Simulation summary

Q: What does DFT-HSE06 give for Cs2CaGeI6 (P4/mmm)?
A: The calculated smallest direct band-gap energy E_g,dir is 1.61 eV, the calculated E_g^SOC is 1.37 eV and the calculated direct band gap with SOC is 1.40 eV.